Simulation summary

According to DFT-PBEsol, a (11-20)-oriented surface of GaMg3 (space group P-6m2) (t_film = 9.5 Å) has an E_vac − E_F of 3.52 eV.